{"compound": "AuCeBaSe2S", "space_group": "Cmcm", "method": "r2SCAN+rVV10", "average Bader volume per Ba atom [Å3]": 26.5, "average Bader volume per Ce atom [Å3]": 20.1, "average Bader volume per Au atom [Å3]": 23.5, "average Bader volume per Se atom [Å3]": 32.3, "average Bader volume per S atom [Å3]": 25.2}
{"compound": "Mg5BaSi3", "space_group": "Cmcm", "method": "r2SCAN meta-GGA", "barium electric field gradient (V_zz) [×10²¹ V/m²]": 4.62, "EFG asymmetry parameter η at the Ba site": 0.70, "absolute value of the nuclear quadrupole coupling constant of barium [MHz]": 26.3, "Ba NQR frequency ν_NQR (highest line) [MHz]": 14.2}